Computed values

Hf$_2$MnIn(110) slab (P4/mmm), film 8.9 angstroms in thickness / r2SCAN / average distance from each atom to its closest neighbor 2.730 Å / slab thickness d between the centres of the outermost atoms 7.249 Å / shortest interatomic contact 2.515 Å
Ti2Ga3 (P4/m), (100) surface, 21.7 Å film / r2SCAN / average distance from each atom to its closest neighbor 2.648 Å / slab thickness d between the centres of the outermost atoms 20.97 Å / shortest interatomic contact 2.571 Å
Ti$_6$Co$_7$(10$\bar{1}$1) slab (R$\bar{3}$m), film 4.0 angstroms in thickness / r2SCAN (remark: doubtful) / average distance from each atom to its closest neighbor 2.413 Å / slab thickness d between the centres of the outermost atoms 3.565 Å / shortest interatomic contact 2.359 Å
Nb2CN (P63/mmc), (11-20) surface, 4.7 Å film / r2SCAN / average distance from each atom to its closest neighbor 2.103 Å / slab thickness d between the centres of the outermost atoms 3.076 Å / shortest interatomic contact 2.066 Å
CaPtAuAl$_2$(100) slab (P4/nmm), film 6.4 angstroms in thickness / r2SCAN / average distance from each atom to its closest neighbor 2.626 Å / slab thickness d between the centres of the outermost atoms 4.701 Å / shortest interatomic contact 2.455 Å
PdIn(001) slab (P2$_1$3), film 7.8 angstroms in thickness / r2SCAN / average distance from each atom to its closest neighbor 2.696 Å / slab thickness d between the centres of the outermost atoms 6.121 Å / shortest interatomic contact 2.662 Å
In$_3$Ga$_2$As$_2$Sb$_3$(100) slab (I$\bar{4}$m2), film 6.6 angstroms in thickness / r2SCAN / average distance from each atom to its closest neighbor 2.646 Å / slab thickness d between the centres of the outermost atoms 5.190 Å / shortest interatomic contact 2.449 Å
Nb$_4$ZnSi(101) slab (P4/mcc), film 7.8 angstroms in thickness / r2SCAN / average distance from each atom to its closest neighbor 2.598 Å / slab thickness d between the centres of the outermost atoms 6.310 Å / shortest interatomic contact 2.551 Å
Pb$_4$CdTe$_5$, (100)-cut slab, t$_{film}$ ≈ 8 Å, surface ∥ parent {322}_cubic, outermost Te → S / PBEsol / average distance from each atom to its closest neighbor 2.838 Å / distance between the outermost atomic planes 6.228 Å / distance from a substituted site to the nearest host atom in the film 2.572 Å
NiAlNO(101) slab (P4/nmm), film 15.6 angstroms in thickness / r2SCAN / average distance from each atom to its closest neighbor 1.866 Å / slab thickness d between the centres of the outermost atoms 13.69 Å / shortest interatomic contact 1.830 Å
Ti6Ni2N (C2/m), (100) surface, 20.1 Å film / r2SCAN / average distance from each atom to its closest neighbor 2.227 Å / slab thickness d between the centres of the outermost atoms 20.44 Å / shortest interatomic contact 2.042 Å
Co$_4$Ni$_3$(0001) slab (P6$_3$/m), film 4.0 angstroms in thickness / r2SCAN / average distance from each atom to its closest neighbor 2.376 Å / slab thickness d between the centres of the outermost atoms 1.939 Å / shortest interatomic contact 2.370 Å
CaZnSn (Pnma), (001) surface, 7.9 Å film / r2SCAN / average distance from each atom to its closest neighbor 2.834 Å / slab thickness d between the centres of the outermost atoms 6.982 Å / shortest interatomic contact 2.640 Å
Al2SeSTe (Cc) / r2SCAN (remark: doubtful: two programs disagree under PBEsol) / average distance from each atom to its closest neighbor 2.371 Å / length of lattice vector c 7.194 Å
Sc2Ge (P4/nmm), (100) surface, 10.1 Å film / r2SCAN / average distance from each atom to its closest neighbor 2.755 Å / slab thickness d between the centres of the outermost atoms 8.654 Å / shortest interatomic contact 2.662 Å
NiGeO3 (R-3), (11-20) surface, 4.9 Å film / HSE06 / average distance from each atom to its closest neighbor 1.833 Å / slab thickness d between the centres of the outermost atoms 4.310 Å / shortest interatomic contact 1.714 Å
Ag2TcBr6 (R-3), sheet, 2 layers / r²SCAN+rVV10 / average distance from each atom to its closest neighbor 2.571 Å / distance between the outermost atomic planes 8.643 Å / average spacing between neighboring layers 5.748 Å
Ru$_2$IrSi$_3$(110) slab (P4/mmm), film 6.3 angstroms in thickness / r2SCAN / average distance from each atom to its closest neighbor 2.469 Å / slab thickness d between the centres of the outermost atoms 4.329 Å / shortest interatomic contact 2.389 Å
SrLaCu$_2$As$_2$(11$\bar{2}$0) slab (P$\bar{3}$m1), film 4.2 angstroms in thickness / r2SCAN / average distance from each atom to its closest neighbor 2.579 Å / slab thickness d between the centres of the outermost atoms 2.002 Å / shortest interatomic contact 2.327 Å
YS, (001) film, about 11 Å thick, with Lu for the outermost Y / PBEsol / average distance from each atom to its closest neighbor 2.642 Å / distance between the outermost atomic planes 8.445 Å / distance from a substituted site to the nearest host atom in the film 2.544 Å
Mn$_4$GaAl(100) slab (Cmmm), film 5.8 angstroms in thickness / r2SCAN / average distance from each atom to its closest neighbor 2.447 Å / slab thickness d between the centres of the outermost atoms 5.410 Å / shortest interatomic contact 2.420 Å
Zr$_3$S(010) slab (Cmcm), film 15.0 angstroms in thickness / r2SCAN / average distance from each atom to its closest neighbor 2.711 Å / slab thickness d between the centres of the outermost atoms 13.76 Å / shortest interatomic contact 2.659 Å
Sc$_2$W$_2$C$_3$(001) slab (C2/m), film 10.3 angstroms in thickness / r2SCAN / average distance from each atom to its closest neighbor 2.085 Å / slab thickness d between the centres of the outermost atoms 8.464 Å / shortest interatomic contact 1.919 Å
TiAg2Al (P4/mmm), (110) surface, 8.4 Å film / r2SCAN / average distance from each atom to its closest neighbor 2.729 Å / slab thickness d between the centres of the outermost atoms 6.411 Å / shortest interatomic contact 2.673 Å
V$_2$MoAu(101) slab (P4/nmm), film 9.0 angstroms in thickness / r2SCAN / average distance from each atom to its closest neighbor 2.576 Å / slab thickness d between the centres of the outermost atoms 8.211 Å / shortest interatomic contact 2.401 Å
Ru$_3$CuAl$_2$(11$\bar{2}$0) slab (P$\bar{3}$m1), film 6.3 angstroms in thickness / r2SCAN / average distance from each atom to its closest neighbor 2.512 Å / slab thickness d between the centres of the outermost atoms 4.250 Å / shortest interatomic contact 2.440 Å
Sr$_2$Pt$_2$In(100) slab (C2/c), film 14.9 angstroms in thickness / r2SCAN / average distance from each atom to its closest neighbor 2.855 Å / slab thickness d between the centres of the outermost atoms 13.50 Å / shortest interatomic contact 2.666 Å
YCo2In (Pmma), (001) surface, 14.1 Å film / PBEsol / average distance from each atom to its closest neighbor 2.521 Å / slab thickness d between the centres of the outermost atoms 11.90 Å / shortest interatomic contact 2.397 Å
ScAu5 (C2/m), (010) surface, 4.1 Å film / PBEsol / average distance from each atom to its closest neighbor 2.782 Å / slab thickness d between the centres of the outermost atoms 2.262 Å / shortest interatomic contact 2.771 Å
Ca2MgAg3 (P-3m1), (10-10) surface, 4.3 Å film / r2SCAN / average distance from each atom to its closest neighbor 2.870 Å / slab thickness d between the centres of the outermost atoms 3.423 Å / shortest interatomic contact 2.797 Å
RuCuGa2 (P4/mmm), (110) surface, 4.4 Å film / r2SCAN / average distance from each atom to its closest neighbor 2.588 Å / slab thickness d between the centres of the outermost atoms 2.324 Å / shortest interatomic contact 2.580 Å
Nb4BSi (P4/mcc), (101) surface, 3.8 Å film / r2SCAN / average distance from each atom to its closest neighbor 2.340 Å / slab thickness d between the centres of the outermost atoms 2.464 Å / shortest interatomic contact 1.822 Å